Computed values

Task: estimate the DFT-PBE result for a HfO4Si(010) slab in Cmmm (13.0-Å-thick slab).
Answer: E_vac − E_VBM 7.40 eV